DFT results

InGaZnO4 (amorphous, low density, 5.24 g/cm³), O atom (bonded to 2 In, 1 Ga and 1 Zn; 2.73 Å from the defect) at an O vacancy with one H 3.1 Å away (charge -1; as H on metal; the missing O was bonded to 1 In, 2 Ga and 1 Zn; the metals nearest to the vacant site are Zn at 1.6 Å, In at 2.0 Å, Ga at 2.3 Å, In at 3.2 Å and Ga at 3.4 Å)
functional: HSE06 on r2SCAN geometries
remark: such values missed their lab check; a learned potential made the glass; it may ionize in a larger cell; metals trap two of the electrons, and in HSE06 such forms are almost never as stable as charge +1
¹⁷O quadrupolar coupling constant C_Q: 2.89 MHz

amorphous Ga-Zn oxide (Ga:Zn = 1:2), O atom (bonded to 2 Ga and 2 Zn; 2.86 Å from the defect) at an O vacancy holding two H (charge 0; as two H on metals; the missing O was bonded to 2 Ga and 1 Zn; nearest metals Zn at 1.7 Å, Ga at 2.3 Å, Ga at 2.3 Å, Zn at 3.4 Å and Ga at 3.4 Å)
functional: DFT-r2SCAN
remark: such values missed their lab check; a learned potential made the glass
¹⁷O quadrupolar coupling constant C_Q: -2.02 MHz
EFG tensor asymmetry: 0.73

a-InGaZnO (In:Ga:Zn = 1:4:1), O atom (bonded to 2 Ga and 1 Zn at 1.81 to 1.95 Å), defect-free, melt-quenched sample 8
functional: LAK on r2SCAN geometries
remark: such values missed their lab check; a learned potential made the glass
¹⁷O quadrupolar coupling constant C_Q: 3.61 MHz

amorphous In-Ga oxide (In:Ga = 2:1), O atom (of a hydroxyl; neighbours In at 2.17 Å (which has 6 O), In at 2.20 Å (6 O), In at 2.44 Å (6 O); H at 1.020 Å; 1.02 Å from the defect) at interstitial H (charge +1; as a hydroxyl; nearest metals In at 2.5 Å, In at 2.6 Å, In at 2.8 Å, Ga at 2.8 Å and In at 3.1 Å)
functional: LAK on r2SCAN geometries
remark: such values missed their lab check; a learned potential made the glass
¹⁷O quadrupolar coupling constant C_Q: -3.43 MHz
EFG tensor asymmetry: 0.33

indium gallium oxide (amorphous, 1 In per 2 Ga), O atom (bonded to 2 In and 2 Ga; 3.16 Å from the defect) at an O vacancy holding one H (charge -1; as H on metal; the missing O was bonded to 2 In and 1 Ga; nearest metals In at 1.6 Å, Ga at 1.8 Å, In at 2.5 Å, Ga at 3.1 Å and Ga at 3.3 Å)
functional: DFT-r2SCAN
remark: such values missed their lab check; a learned potential made the glass; metals trap two of the electrons, and in HSE06 such forms are almost never as stable as charge +1
¹⁷O quadrupolar coupling constant C_Q: 2.42 MHz
EFG tensor asymmetry: 0.66

indium gallium oxide (amorphous, 3 In per 1 Ga), O atom (bonded to 3 In and 1 Ga; 3.03 Å from the defect) at an O vacancy holding two H (charge 0; as two H on metals; the missing O was bonded to 4 In; nearest metals In at 2.2 Å, In at 2.2 Å, In at 2.2 Å, In at 2.4 Å and In at 3.7 Å)
functional: HSE06 on r2SCAN geometries
remark: such values missed their lab check; a learned potential made the glass
¹⁷O quadrupolar coupling constant C_Q: -3.33 MHz

amorphous In-Zn oxide (In:Zn = 1:5), O atom (neighbours Zn at 1.99 Å (which has 4 O), Zn at 2.02 Å (4 O), Zn at 2.02 Å (4 O), In at 2.21 Å (5 O); 2.44 Å from the defect) at an O vacancy (charge +2; the missing O was bonded to 2 In and 2 Zn; nearest metals Zn at 2.0 Å, In at 2.4 Å, Zn at 2.6 Å, In at 2.9 Å and Zn at 3.3 Å)
functional: DFT-r2SCAN
remark: such values missed their lab check; a learned potential made the glass; the sign means little, as η is near 1
¹⁷O quadrupolar coupling constant C_Q: 3.61 MHz
EFG tensor asymmetry: 0.93

indium zinc oxide (amorphous, 5 In per 1 Zn), O atom (bonded to 3 In at 2.10 to 2.23 Å), defect-free, melt-quenched sample 5
functional: r2SCAN with semicore states
remark: such values missed their lab check; a learned potential made the glass
¹⁷O quadrupolar coupling constant C_Q: 5.11 MHz

amorphous In-Ga-Zn oxide (In:Ga:Zn = 10:1:1), O atom (bonded to 2 In and 1 Ga; 3.12 Å from the defect) at an O vacancy holding two H (charge +2; as one H on metal and a hydroxyl; the missing O was bonded to 3 In and 1 Ga; nearest metals Ga at 1.8 Å, In at 2.2 Å, In at 2.5 Å, In at 2.8 Å and In at 3.6 Å)
functional: LAK on r2SCAN geometries
remark: such values missed their lab check; a learned potential made the glass; includes a lasting rearrangement of the glass
¹⁷O quadrupolar coupling constant C_Q: 4.33 MHz

gallium zinc oxide (amorphous, 1 Ga per 1 Zn), O atom (bonded to 3 Ga at 1.86 to 2.03 Å), defect-free, melt-quenched sample 3
functional: r2SCAN with semicore states
remark: such values missed their lab check; a learned potential made the glass
¹⁷O quadrupolar coupling constant C_Q: 5.60 MHz

gallium zinc oxide (amorphous, 5 Ga per 1 Zn), O atom (bonded to 2 Ga and 1 Zn at 1.84 to 2.03 Å), defect-free, melt-quenched sample 8
functional: r2SCAN with semicore states
remark: such values missed their lab check; a learned potential made the glass
¹⁷O quadrupolar coupling constant C_Q: 5.14 MHz

a-InGaZnO (In:Ga:Zn = 2:1:2), O atom (bonded to 2 In and 1 Ga; 3.76 Å from the defect) at an O vacancy (charge 0; the missing O was bonded to 1 In, 1 Ga and 1 Zn; nearest metals Ga at 1.6 Å, In at 1.6 Å, Zn at 2.0 Å, In at 3.3 Å and Zn at 3.4 Å)
functional: DFT-r2SCAN
remark: such values missed their lab check; a learned potential made the glass
¹⁷O quadrupolar coupling constant C_Q: 3.94 MHz
EFG tensor asymmetry: 0.71

indium zinc oxide (amorphous, 1 In per 2 Zn), O atom (bonded to 5 Zn; 3.61 Å from the defect) at interstitial H (charge +1; as a hydroxyl; nearest metals Zn at 2.4 Å, Zn at 2.5 Å, In at 2.7 Å, In at 2.7 Å and Zn at 3.0 Å)
functional: DFT-r2SCAN
remark: such values missed their lab check; a learned potential made the glass
¹⁷O quadrupolar coupling constant C_Q: 2.98 MHz
EFG tensor asymmetry: 0.57

a-InGaZnO (In:Ga:Zn = 3:1:1), O atom (bonded to 2 In and 2 Zn; to 2 In and 1 Zn without the defect; 2.71 Å from the defect) at interstitial H (charge -1; as a hydroxyl; nearest metals Zn at 2.4 Å, In at 2.6 Å, Ga at 2.6 Å, In at 2.7 Å and In at 2.9 Å)
functional: HSE06 on r2SCAN geometries
remark: such values missed their lab check; a learned potential made the glass; metals trap two of the electrons, and in HSE06 such forms are almost never as stable as charge +1; includes a lasting rearrangement of the glass
¹⁷O quadrupolar coupling constant C_Q: -2.29 MHz

indium gallium oxide (amorphous, 1 In per 5 Ga), O atom (bonded to 2 In and 2 Ga at 1.96 to 2.31 Å), defect-free, melt-quenched sample 7
functional: LAK on r2SCAN geometries
remark: such values missed their lab check; a learned potential made the glass
¹⁷O quadrupolar coupling constant C_Q: 3.01 MHz

a-InGaZnO (In:Ga:Zn = 3:2:1), O atom (bonded to 1 In and 2 Ga; 3.02 Å from the defect) at interstitial H (charge -1; as H on metal; nearest metals Ga at 1.5 Å, In at 2.3 Å, Ga at 3.4 Å, Ga at 3.7 Å and Zn at 3.8 Å)
functional: LAK on r2SCAN geometries
remark: such values missed their lab check; a learned potential made the glass; usually not the lowest form at this charge; includes a lasting rearrangement of the glass
¹⁷O quadrupolar coupling constant C_Q: 3.45 MHz

a-InGaZnO (In:Ga:Zn = 4:1:1), O atom (bonded to 2 In and 1 Zn; 3.29 Å from the defect) at an O vacancy (charge 0; the missing O was bonded to 3 In; nearest metals In at 1.7 Å, In at 2.1 Å, In at 2.5 Å, In at 3.1 Å and In at 3.1 Å)
functional: DFT-r2SCAN
remark: such values missed their lab check; a learned potential made the glass; it may ionize in a larger cell
¹⁷O quadrupolar coupling constant C_Q: 4.36 MHz
EFG tensor asymmetry: 0.43

a-InGaZnO (In:Ga:Zn = 2:1:1), O atom (bonded to 2 In and 2 Zn; 2.58 Å from the defect) at an O vacancy with one H 2.6 Å away (charge -1; as H on metal; the missing O was bonded to 1 In, 1 Ga and 2 Zn; the metals nearest to the vacant site are Ga at 1.6 Å, In at 1.7 Å, Zn at 2.2 Å, Zn at 2.3 Å and Zn at 3.6 Å)
functional: HSE06 on r2SCAN geometries
remark: such values missed their lab check; a learned potential made the glass; metals trap two of the electrons, and in HSE06 such forms are almost never as stable as charge +1
¹⁷O quadrupolar coupling constant C_Q: -2.69 MHz

gallium zinc oxide (amorphous, 1 Ga per 5 Zn), O atom (bonded to 4 Zn; to 3 Zn without the defect; 2.68 Å from the defect) at interstitial H (charge -1; as H on metal; nearest metals Zn at 1.7 Å, Zn at 1.7 Å, Zn at 2.2 Å, Zn at 2.8 Å and Zn at 3.4 Å)
functional: LAK on r2SCAN geometries
remark: such values missed their lab check; a learned potential made the glass; usually not the lowest form at this charge
¹⁷O quadrupolar coupling constant C_Q: 2.36 MHz

amorphous In-Zn oxide (In:Zn = 2:1), O atom (bonded to 3 In and 1 Zn; 2.25 Å from the defect) at interstitial H (charge -1; as H on metal; nearest metals In at 1.7 Å, Zn at 1.8 Å, In at 2.1 Å, In at 3.3 Å and In at 3.4 Å)
functional: DFT-r2SCAN
remark: such values missed their lab check; a learned potential made the glass; usually not the lowest form at this charge
¹⁷O quadrupolar coupling constant C_Q: 1.53 MHz
EFG tensor asymmetry: 0.66

gallium zinc oxide (amorphous, 2 Ga per 1 Zn), O atom (bonded to 2 Ga and 1 Zn; 3.19 Å from the defect) at interstitial H (charge -1; as H on metal; nearest metals Ga at 1.6 Å, Ga at 3.3 Å, Ga at 3.4 Å, Ga at 3.5 Å and Ga at 3.5 Å)
functional: DFT-r2SCAN
remark: such values missed their lab check; a learned potential made the glass; usually not the lowest form at this charge; the sign means little, as η is near 1
¹⁷O quadrupolar coupling constant C_Q: 4.86 MHz
EFG tensor asymmetry: 0.95

a-InGaZnO (In:Ga:Zn = 1:3:6), O atom (bonded to 2 Ga and 1 Zn; 3.72 Å from the defect) at interstitial H (charge +1; as a hydroxyl; nearest metals Zn at 2.3 Å, Zn at 2.4 Å, Zn at 2.5 Å, Ga at 2.8 Å and Zn at 2.8 Å)
functional: DFT-r2SCAN
remark: such values missed their lab check; a learned potential made the glass
¹⁷O quadrupolar coupling constant C_Q: 4.99 MHz
EFG tensor asymmetry: 0.65

indium gallium oxide (amorphous, 1 In per 1 Ga), O atom (bonded to 4 In at 2.16 to 2.27 Å), defect-free, melt-quenched sample 8
functional: LAK on r2SCAN geometries
remark: such values missed their lab check; a learned potential made the glass
¹⁷O quadrupolar coupling constant C_Q: 2.53 MHz

a-InGaZnO (In:Ga:Zn = 2:1:3), O atom (neighbours Zn at 1.94 Å (which has 3 O), Zn at 1.97 Å (3 O), Zn at 2.01 Å (4 O), Zn at 2.06 Å (4 O); 3.24 Å from the defect) at an O vacancy (charge 0; the missing O was bonded to 2 In and 2 Zn; nearest metals In at 1.3 Å, Zn at 2.1 Å, In at 2.4 Å, Zn at 3.1 Å and Zn at 3.1 Å)
functional: HSE06 on r2SCAN geometries
remark: such values missed their lab check; a learned potential made the glass
¹⁷O quadrupolar coupling constant C_Q: -3.07 MHz
EFG tensor asymmetry: 0.34